Compound & Symmetry & Method & Remark & Result \\
\hline
trigonal AlYSc$_2$N$_4$ & P3m1 & hybrid DFT (HSE06) & without LO-TO splitting & top zone-centre optical mode 712 cm-1 \\
SnSSe & P21/m & DSH & - & calculated lowest direct bandgap 2.003 eV \\